Calculated properties

[HSE06 hybrid DFT] gallium substituting for hafnium near the interface of amorphous HfO2 on amorphous InGaZn4O7, interface 1, depth 3.8 Å into a-HfO2, 7 oxygen neighbors (remark: one site in one model; a metastable level; includes a wider rearrangement of the stack; not converged with the cell's size; its depth differs with its charge; this method missed its lab check; includes rebonding): ε_vert(0→-1) − E_VBM(a-InGaZn4O7) = 2.95 eV, energy gained by relaxing the defect in charge state -1 from the geometry of charge state 0 = 1.75 eV, mass-weighted atomic displacement on charge capture or emission, ΔQ (0/-1) = 16.7 amu^½ Å
[HSE06 hybrid DFT] extra H atom at an interstitial site near the amorphous Al2O3/amorphous InGaZn4O7 interface, within amorphous InGaZn4O7, 1.7 Å off interface 2, attached to 1 O in charge state q = +1, to 2 Zn in charge state q = -1 (remark: one site in one model; a metastable level; the glass itself may hold the carrier; this method missed its lab check; includes rebonding): ε_vert(0→-1) − E_VBM(a-InGaZn4O7) = 3.01 eV, energy gained by relaxing the defect in charge state -1 from the geometry of charge state 0 = 1.52 eV, ε_vert(-1→0) − E_VBM(a-InGaZn4O7) = 0.35 eV, energy gained by relaxing the defect in charge state 0 from the geometry of charge state -1 = 1.13 eV, mass-weighted atomic displacement on charge capture or emission, ΔQ (0/-1) = 6.9 amu^½ Å